Simulation summary

Ti2S3 (P-31c) by DFT (r2SCAN) → N_3d(E_F) of Ti in states/(eV·Ti atom) 1.29, N_3p(E_F) of S in states/(eV·S atom) 0.092
tetragonal Sc5Pt4In (P4/mmm, No. 123) by DFT (r2SCAN) → N_3d(E_F) of Sc in states/(eV·Sc atom) 0.58, N_5d(E_F) of Pt in states/(eV·Pt atom) 0.24, N_5s(E_F) of In in states/(eV·In atom) 0.029, N_5p(E_F) of In in states/(eV·In atom) 0.32
orthorhombic Ce3NiSi3 (Imm2, No. 44) by DFT (r2SCAN) → N_5d(E_F) of Ce in states/(eV·Ce atom) 0.58, N_4f(E_F) of Ce in states/(eV·Ce atom) 1.55, N_3d(E_F) of Ni in states/(eV·Ni atom) 0.30, N_3p(E_F) of Si in states/(eV·Si atom) 0.18
orthorhombic La2Ni9Zn (Cmmm, No. 65) by DFT (r2SCAN) → N_5d(E_F) of La in states/(eV·La atom) 0.33, N_4f(E_F) of La in states/(eV·La atom) 0.046, N_3d(E_F) of Ni in states/(eV·Ni atom) 0.72, N_3d(E_F) of Zn in states/(eV·Zn atom) 0.018
hexagonal Y3InN (P63/mmc, No. 194) by DFT (r2SCAN) → N_4d(E_F) of Y in states/(eV·Y atom) 0.46, N_5s(E_F) of In in states/(eV·In atom) 0.002, N_5p(E_F) of In in states/(eV·In atom) 0.031, N_2p(E_F) of N in states/(eV·N atom) 0.051
Y2Ni3 (Fdd2) by DFT (r2SCAN) → N_4d(E_F) of Y in states/(eV·Y atom) 0.63, N_3d(E_F) of Ni in states/(eV·Ni atom) 0.46
Sr2InGe2 (P4/mbm) by DFT (r2SCAN) → N_4d(E_F) of Sr in states/(eV·Sr atom) 0.39, N_5s(E_F) of In in states/(eV·In atom) 0.095, N_5p(E_F) of In in states/(eV·In atom) 0.29, N_4s(E_F) of Ge in states/(eV·Ge atom) 0.027, N_4p(E_F) of Ge in states/(eV·Ge atom) 0.42
cubic YCu4Ag (F-43m, No. 216) by DFT (r2SCAN) → N_4d(E_F) of Y in states/(eV·Y atom) 1.13, N_3d(E_F) of Cu in states/(eV·Cu atom) 0.19, N_4d(E_F) of Ag in states/(eV·Ag atom) 0.026
tetragonal CaThH4 (P4/mmm, No. 123) by DFT (r2SCAN) → N_3d(E_F) of Ca in states/(eV·Ca atom) 0.30, N_6d(E_F) of Th in states/(eV·Th atom) 0.85, N_5f(E_F) of Th in states/(eV·Th atom) 0.18, N_1s(E_F) of H in states/(eV·H atom) 0.008
orthorhombic Y2RuIrGa4 (Amm2, No. 38) by DFT (r2SCAN) → N_4d(E_F) of Y in states/(eV·Y atom) 0.78, N_4d(E_F) of Ru in states/(eV·Ru atom) 1.13, N_5d(E_F) of Ir in states/(eV·Ir atom) 0.58, N_4s(E_F) of Ga in states/(eV·Ga atom) 0.043, N_4p(E_F) of Ga in states/(eV·Ga atom) 0.46
Sr2InSi2 (P4/mbm) by DFT (r2SCAN) → N_4d(E_F) of Sr in states/(eV·Sr atom) 0.35, N_5s(E_F) of In in states/(eV·In atom) 0.059, N_5p(E_F) of In in states/(eV·In atom) 0.26, N_3p(E_F) of Si in states/(eV·Si atom) 0.34
orthorhombic Sc4MgGe4 (Pnma, No. 62) by DFT (r2SCAN) → N_3d(E_F) of Sc in states/(eV·Sc atom) 0.90, N_4s(E_F) of Ge in states/(eV·Ge atom) 0.015, N_4p(E_F) of Ge in states/(eV·Ge atom) 0.22
tetragonal Li6LaPd2 (P4/mmm, No. 123) by DFT (r2SCAN) → N_5d(E_F) of La in states/(eV·La atom) 0.89, N_4f(E_F) of La in states/(eV·La atom) 0.060, N_4d(E_F) of Pd in states/(eV·Pd atom) 0.12
tetragonal Ca2PtCuN (P4/mmm, No. 123) by DFT (r2SCAN) → N_3d(E_F) of Ca in states/(eV·Ca atom) 0.054, N_5d(E_F) of Pt in states/(eV·Pt atom) 0.012, N_3d(E_F) of Cu in states/(eV·Cu atom) 0.095, N_2p(E_F) of N in states/(eV·N atom) 0.16
rhombohedral PuB2C (R-3m, No. 166) by DFT (r2SCAN) → N_6d(E_F) of Pu in states/(eV·Pu atom) 0.26, N_5f(E_F) of Pu in states/(eV·Pu atom) 1.92, N_2p(E_F) of B in states/(eV·B atom) 0.11, N_2p(E_F) of C in states/(eV·C atom) 0.078
orthorhombic Zr2Cr3Fe (Amm2, No. 38) by DFT (r2SCAN) → N_4d(E_F) of Zr in states/(eV·Zr atom) 0.80, N_3d(E_F) of Cr in states/(eV·Cr atom) 0.73, N_3d(E_F) of Fe in states/(eV·Fe atom) 0.64